Simulation summary

Formula; Space group; Method; Free-carrier plasma frequency [eV]; Square root of the mean-square Fermi velocity [×10⁵ m/s]; ρλ [×10⁻¹⁶ Ω m²]; Smallest intraband plasma frequency [eV]; Maximum Drude plasma frequency [eV]; Product of bulk resistivity and mean free path (ρ_0λ) along the optimal axis [×10⁻¹⁶ Ω m²]
CaS₁₆Ti₈; #164; r²SCAN+rVV10; 2.07; 2.72; 32.8; 0.16; 2.53; 21.9
AgCa₂Ga₁₂; #125; r2SCAN; 4.68; 8.67; 21.2; 2.25; 5.51; 15.5
Ga₈Mg₃; #71; r2SCAN; 5.87; 9.28; 14.3; 3.56; 7.27; 10.1
CaIn₂La; #139; r2SCAN; 2.53; 4.43; 38.1; 2.38; 2.79; 32.7